We ran r2SCAN+rVV10 on one triplet O2 molecule in glassy As2Se3 (at one cell's bottleneck, centred 2.51 Å from the nearest atom of the undisturbed glass, closest contact O to As 2.64 Å, at the transition state) (remark: a learned potential made the glass; the search can miss sites where the gas takes an electron or reacts; what the saddle joins is unconfirmed; the barrier is only a lower bound for its path) and found that its Bader charge of the molecule is -0.20 e, its share of the free molecule's spin that stays on it is 0.91, its bond length in the molecule is 1.241 Å, its largest displacement of an atom of the glass is 0.84 Å and its strain energy of the glass is 0.61 eV.